Within r2SCAN, Mg4Sc2N [I4/mmm] is found to have a near-Fermi-level density of states (DOS, window half-width ≈ 0.2 eV) of 0.924 states/eV per atom, a G_Hill of 38.52 GPa, an isotropic Young's modulus in the Voigt–Reuss–Hill (VRH) scheme of 94.83 GPa, a C11 of 102.3 GPa, a C12 of 49.36 GPa and a C13 of 37.66 GPa.

Fe₄Ni₂ZnGa [P-4m2, #115] was studied in MS-B86bl, where its near-Fermi-level density of states (DOS, window half-width ≈ 0.2 eV) equals 0.570 states/eV per atom, its spin polarization ratio near the Fermi energy equals -22.97 % and its maximum site-projected spin moment equals 2.659 μB.

MgY2 [I4/mmm] was studied in r2SCAN, where its near-Fermi-level density of states (DOS, window half-width ≈ 0.2 eV) equals 1.312 states/eV per atom, its Fermi-surface average of vF equals 2.151 10⁵ m/s, its G_Hill equals 26.77 GPa, its isotropic Young's modulus in the Voigt–Reuss–Hill (VRH) scheme equals 65.85 GPa, its C11 equals 67.73 GPa and its C12 equals 29.98 GPa.

Within rVV10, VSeTe [P3m1, #156] is found to have a near-Fermi-level density of states (DOS, window half-width ≈ 0.2 eV) of 0.842 states/eV per atom, a Fermi-surface average of vF of 1.601 10⁵ m/s, a spin polarization ratio near the Fermi energy of 71.37 % and a maximum site-projected spin moment of 1.204 μB.

U₂Ni₂In [P4/mbm, #127] ((001) biaxial strain, ε = +2.4%) was studied in HSE06, where its near-Fermi-level density of states (DOS, window half-width ≈ 0.2 eV) equals 0.492 states/eV per atom, its spin polarization ratio near the Fermi energy equals 32.34 % and its maximum site-projected spin moment equals 1.933 μB.

Within r2SCAN, Sr₂FeIr₄Ge₃ [P-4m2, #115] (under uniaxial strain of +1.5% in the [110] direction) is found to have a near-Fermi-level density of states (DOS, window half-width ≈ 0.2 eV) of 0.491 states/eV per atom, a spin polarization ratio near the Fermi energy of -30.23 %, a maximum site-projected spin moment of 3.240 μB, an E_strained − E_unstrained of 1.947 meV per atom and an axial stress under uniaxial loading (tensile positive) of 2.216 GPa.

LaAgAuGa₂ [P4/nmm, #129] was studied in r²SCAN+rVV10, where its near-Fermi-level density of states (DOS, window half-width ≈ 0.2 eV) equals 0.528 states/eV per atom.

Within SCAN, BeSrCaFeO₆ [F-43m, #216] is found to have a near-Fermi-level density of states (DOS, window half-width ≈ 0.2 eV) of 0.300 states/eV per atom, a spin polarization ratio near the Fermi energy of -99.99 % and a maximum site-projected spin moment of 2.280 μB.

Zr₃TaGe₂ [P-3m1, #164] was studied in TPSS, where its near-Fermi-level density of states (DOS, window half-width ≈ 0.2 eV) equals 0.599 states/eV per atom.

Al [Im-3m] (at 10 GPa) was studied in r2SCAN, where its near-Fermi-level density of states (DOS, window half-width ≈ 0.2 eV) equals 0.359 states/eV per atom and its Fermi-surface average of vF equals 16.41 10⁵ m/s.

Within PBEsol, CdO [Fm-3m] is found to have a near-Fermi-level density of states (DOS, window half-width ≈ 0.2 eV) of 0.227 states/eV per atom and a Fermi-surface average of vF of 2.389 10⁵ m/s.

Within PBEsol, SnFeH [Pmma] is found to have a near-Fermi-level density of states (DOS, window half-width ≈ 0.2 eV) of 0.300 states/eV per atom, a spin polarization ratio near the Fermi energy of 1.82 %, a maximum site-projected spin moment of 1.076 μB, a MAE (positive for easy axis) of 0.018 meV per atom, a MAE density (easy axis if positive) of 0.253 MJ/m³ and a mL (most magnetic element) of 0.031 μB.

Within HSE06, Ti₃Ga [Cmcm, #63] (at the lattice parameters of Ti₃Pb) (remark: doubtful: the average over energy may be far from the value at the Fermi level itself, and can even change the other way) is found to have a near-Fermi-level density of states (DOS, window half-width ≈ 0.2 eV) of 0.483 states/eV per atom.

VFeCoGa [F-43m, #216] (under uniaxial strain of +0.8% in the [001] direction) was studied in PBEsol, where its near-Fermi-level density of states (DOS, window half-width ≈ 0.2 eV) equals 0.819 states/eV per atom, its Fermi-surface average of vF equals 1.470 10⁵ m/s, its spin polarization ratio near the Fermi energy equals 79.84 %, its maximum site-projected spin moment equals 0.546 μB, its MAE (positive for easy axis) equals 0.004 meV per atom and its MAE density (easy axis if positive) equals 0.058 MJ/m³.

Within PBEsol, SrPd₂Si₂ [P4/nmm, #129] (shear strain of +3.38% between the [001] and [110] directions) is found to have a near-Fermi-level density of states (DOS, window half-width ≈ 0.2 eV) of 0.456 states/eV per atom, an E_strained − E_unstrained of 3.688 meV per atom and a τ of 1.942 GPa.

Sc₄PtNi₂Al [R-3m, #166] ((0001) biaxial strain, ε = -0.5%) was studied in HSE12s, where its near-Fermi-level density of states (DOS, window half-width ≈ 0.2 eV) equals 0.498 states/eV per atom, its E_strained − E_unstrained equals 0.535 meV per atom and its average in-plane stress (tensile positive) equals -0.956 GPa.

Within r2SCAN, Ti5Mg2 [C2/m] (+2.25% uniaxial strain along [010]) is found to have a near-Fermi-level density of states (DOS, window half-width ≈ 0.2 eV) of 1.238 states/eV per atom, an E_strained − E_unstrained of 1.321 meV per atom and an axial stress under uniaxial loading (tensile positive) of 1.294 GPa.

PtAuPb2 [Pmma] was studied in r2SCAN, where its near-Fermi-level density of states (DOS, window half-width ≈ 0.2 eV) equals 0.420 states/eV per atom and its E − E(P-3m1) equals 55.63 meV per atom.

Within HSE06, LaCoIn₆ [P4/mmm, #123] is found to have a near-Fermi-level density of states (DOS, window half-width ≈ 0.2 eV) of 0.323 states/eV per atom, a G_Hill of 28.21 GPa, an isotropic Young's modulus in the Voigt–Reuss–Hill (VRH) scheme of 74.11 GPa, a C11 of 98.23 GPa, a C12 of 55.83 GPa and a C13 of 48.75 GPa.

MgLuCu₂ [Fm-3m, #225] was studied in r2SCAN, where its near-Fermi-level density of states (DOS, window half-width ≈ 0.2 eV) equals 0.609 states/eV per atom and its Fermi-surface average of vF equals 5.887 10⁵ m/s.

CoPt₄ [I4/mmm, #139] ((001) biaxial strain, ε = -0.8%) was studied in PBEsol, where its near-Fermi-level density of states (DOS, window half-width ≈ 0.2 eV) equals 1.333 states/eV per atom, its spin polarization ratio near the Fermi energy equals -8.72 %, its maximum site-projected spin moment equals 1.918 μB, its mL (most magnetic element) equals 0.063 μB and its average in-plane stress (tensile positive) equals -3.042 GPa.

Co3NiGe4 [Pm] (on the lattice of Ir3NiGe4) was studied in r2SCAN, where its near-Fermi-level density of states (DOS, window half-width ≈ 0.2 eV) equals 0.595 states/eV per atom.

MnIrCoSn [F-43m, #216] ([110] axis strained by +2%, remaining dimensions unchanged) was studied in r2SCAN, where its near-Fermi-level density of states (DOS, window half-width ≈ 0.2 eV) equals 0.287 states/eV per atom, its Fermi-surface average of vF equals 6.323 10⁵ m/s, its spin polarization ratio near the Fermi energy equals 53.17 % and its maximum site-projected spin moment equals 3.679 μB.

Within SOGGA, Ta₂Pt₃ [Cmcm, #63] is found to have a near-Fermi-level density of states (DOS, window half-width ≈ 0.2 eV) of 0.829 states/eV per atom.

TaMoN [P4/nmm, #129] (under uniaxial strain of -1% in the [001] direction) was studied in LDA, where its near-Fermi-level density of states (DOS, window half-width ≈ 0.2 eV) equals 0.274 states/eV per atom.

IrNi5 [C2/m] was studied in PBEsol, where its near-Fermi-level density of states (DOS, window half-width ≈ 0.2 eV) equals 1.753 states/eV per atom, its spin polarization ratio near the Fermi energy equals -31.54 % and its maximum site-projected spin moment equals 0.566 μB.

Within HSE06, PtSn4-type IrSn₄ ((010) biaxial strain, ε = -3.6%) (remark: doubtful) is found to have a near-Fermi-level density of states (DOS, window half-width ≈ 0.2 eV) of 0.242 states/eV per atom.

Within HSE06, Ti3Zr3VBi2 [P-62m] is found to have a near-Fermi-level density of states (DOS, window half-width ≈ 0.2 eV) of 0.526 states/eV per atom.

Ca₂HfNb₃Ir₄ [C222, #21] (under 6 GPa pressure) was studied in MGGAC, where its near-Fermi-level density of states (DOS, window half-width ≈ 0.2 eV) equals 0.352 states/eV per atom.

Within PBEsol, Hf₅Ru₄Co [P4/mmm, #123] is found to have a near-Fermi-level density of states (DOS, window half-width ≈ 0.2 eV) of 0.412 states/eV per atom.

Pt₅Cu [P-6m2, #187] was studied in HSE06, where its near-Fermi-level density of states (DOS, window half-width ≈ 0.2 eV) equals 0.828 states/eV per atom.

Mg₂CdS₂Te [P3m1, #156] was studied in PBEsol, where its near-Fermi-level density of states (DOS, window half-width ≈ 0.2 eV) equals 0.114 states/eV per atom.